Computed values

Si (silicon), hydrogen–carbon complex (Hᵢ–Cᵢ), charge -1, C1 symmetry, local vibrational mode: the 2nd highest of 6, a bend or wag of H across its bond to C by r²SCAN => share of the mode's kinetic energy (on the defect's H) 0.89, share of the mode's kinetic energy (on the defect's C) 0.10, angle of the motion from a ⟨110⟩ direction (for the defect's H) 13 degrees
Ru (ruthenium) (space group P6₃/mmc), antimony at a substitutional site (SbRu) by r2SCAN + defect scattering theory => residual resistivity in the dilute limit (averaged over directions) 8.34 μΩ cm per at.%, residual resistivity in the dilute limit (along a) 8.92 μΩ cm per at.%, residual resistivity in the dilute limit (along c) 7.19 μΩ cm per at.%
substrate-free HfO₂ film with a thickness of 6 cation layers, cut parallel to the (010) plane of the polar Pca21 crystal, biaxially strained by +1.5%, bare surfaces, polar axis [001] by r2SCAN+rVV10 (remark: this method missed its lab check; it may have no barrier to the lower form; only metastable) => change from the bulk in the spacing between cation layers 1 and 2 (counted from the surface, mean of both faces) -4.2 %, change from the bulk in the spacing between cation layers 2 and 3 (counted from the surface, mean of both faces) 0.3 %, change from the bulk in the spacing between cation layers 3 and 4 (counted from the surface, mean of both faces) -1.0 %
α-PbO₂-structured TiO₂ with 2 Nd replacing Ti and 1 vacant O site for every 12 formula units, most stable of the configurations tested, unstressed by r2SCAN+rVV10 (remark: this method missed its lab check; the rutile cell is partly reconstructed; the rutile cell can't hold a distortion that may lower it; the α-PbO2-type cell is partly reconstructed; these methods wrongly put other TiO2 phases below rutile; the α-PbO2-type cell's phonons weren't tested) => energy relative to the rutile phase -95.9 meV per formula unit
4H-SiC (space group P63mc), interstitial Zr, in the lowest form on its migration path by GGA-PBEsol (remark: not checked against measurements) => relaxation volume (charge +4, Fermi level at the valence band top) 21.6 Å³, relaxation volume (charge +4, Fermi level at the conduction band bottom) 22.3 Å³
the reaction SiI2OC(CH3)(CHC(CH3)(O))* → acac* + SiI2* on Si-terminated MnP-type RhSi(011) (axes b < a < c), acac: acetylacetonate by r2SCAN+rVV10//rev-vdW-DF2 (remark: not checked against measurements) => reaction energy (each species adsorbed separately) 0.52 eV
amorphous Ga-Zn oxide (Ga:Zn = 1:5), O atom (neighbours Ga at 1.83 Å (which has 3 O), Zn at 1.91 Å (4 O), Zn at 1.95 Å (4 O); 2.39 Å from the defect) at an O vacancy (charge +1; the missing O was bonded to 1 Ga and 3 Zn; nearest metals Ga at 1.7 Å, Zn at 1.8 Å, Zn at 2.8 Å, Zn at 2.8 Å and Zn at 3.1 Å) by LAK on r2SCAN geometries (remark: not checked against measurements; a learned potential made the glass; this form is never the stable one in HSE06) => isotropic ¹⁷O hyperfine coupling -55.4 MHz, principal ¹⁷O hyperfine value (smallest in size) -44.9 MHz, principal ¹⁷O hyperfine value (middle in size) -45.4 MHz, principal ¹⁷O hyperfine value (largest in size) -76.0 MHz
an O vacancy near the interface of SiO2 on Si3N4, 0.2 Å into the amorphous Si3N4 from interface 1, at a site bonded to 2 Si by HSE06 (remark: one site in one model; the defect moves or rebonds away from this site; not converged with the cell's size; this method missed its lab check) => effective correlation energy U (charge +1) -1.23 eV
zb-AlN supercell whose cation sublattice is 8.33% zinc and whose anion sublattice is 8.33% oxygen, 0 GPa, Al₄₄Zn₄N₄₄O₄ quasirandom supercell, single configuration by HSE06 on r2SCAN+rVV10 geometries (remark: not checked against measurements) => highest filled level relative to the wurtzite phase's (aligned at the anions) -0.09 eV, lowest empty level relative to the wurtzite phase's (aligned at the anions) -0.55 eV
amorphous sp²-bonded BN, reaction B-N + HF → B-F + H-N of one molecule with one B-N bond, lowest found in a search over such bonds by rev-vdW-DF2 on r2SCAN+rVV10 geometries (remark: the same calculation in r2SCAN+rVV10 missed its lab check on reaction energies; the glass is a bond-switching model) => reaction energy (from the free gas and the empty glass, negative if favourable) -3.54 eV
the product complex of the gas-phase reaction MoOF4 + Si(OSiH3)3 → MoOF3 + SiF(OSiH3)3, doublet; second reactant: a molecular model of an E′ centre, which is a threefold Si with an unpaired electron; surface modeled: silica by ωB97X-D3(BJ) => Mo-F distance (bond that the reaction breaks) 3.66 Å, Mo-F Mayer bond order (bond that the reaction breaks) 0.00, Si-F distance (bond that the reaction forms) 1.58 Å, Si-F Mayer bond order (bond that the reaction forms) 1.24
amorphous multicomponent oxide with In, Ga and Zn cations in a mole ratio of 1:1:2, Zn atom (bonded to 4 O; 2.72 Å from the defect) at interstitial H (charge -1; as H on metal; nearest metals Ga at 1.7 Å, In at 1.9 Å, Zn at 2.7 Å, In at 3.1 Å and Zn at 3.2 Å) by r²SCAN (remark: not checked against measurements; a learned potential made the glass; usually not the lowest form at this charge; without the cell's charged background, about 0.2 eV higher per unit of positive charge; with the core hole its sign may differ) => initial-state Zn 1s binding-energy shift (relative to its element's mean in the defect-free film) 0.26 eV, initial-state Zn 1s binding-energy shift (relative to the same atom without the defect) 0.08 eV
wurtzite AlN with In on 16.7% of the cation sites, with the dopants filling adjacent basal planes in turn, stress-free, Al40In8N48 cell by LDA (remark: not checked against measurements) => lattice constant a 3.151 Å, lattice constant c 5.098 Å
TiAs2-type hafnium diantimonide, at the r2SCAN equilibrium geometry, lattice constants ordered c < a < b by HSE06 => ballistic conductance per area (across the (111) plane) 0.0837 ×10¹⁵ S/m²
reaction BH₃(AsH₃)(g) + e⁻ → BH₃⁺(g) + AsH₃(g) + 2e⁻ by PBE0-D3(BJ)//ωB97X-D3(BJ) (remark: not checked against measurements) => thermochemical threshold energy at 0 K 12.57 eV
F occupying the oxygen site in amorphous 4:2:3 In-Ga-Zn oxide, O site with Zn–O = 1.94 Å and In–O = 2.12, 2.24, 2.28 Å before defect formation by r²SCAN (remark: a learned potential made the glass; not checked against measurements; one site in one model) => reaction energy of filling the O vacancy (negative if favourable) (from ½F2, charge 0 when empty and +1 when filled, Fermi level at the conduction band minimum) -4.95 eV, reaction energy of filling the O vacancy (negative if favourable) (from ½F2, charge +2 when empty and +1 when filled, Fermi level at the conduction band minimum) -4.49 eV